First-principles data

At the PET-MAD-S 1.6 (machine-learned potential) level, TaWRu3 [Cmcm] (remark: without LO-TO splitting) shows a highest Γ-point phonon frequency of 250 cm-1.

At the DFT-PBEsol level, Y3Zn2CdIn6 [C2/m] (+2% [010] uniaxial strain, lateral dimensions fixed) (remark: without LO-TO splitting) shows a highest Γ-point phonon frequency of 185 cm-1.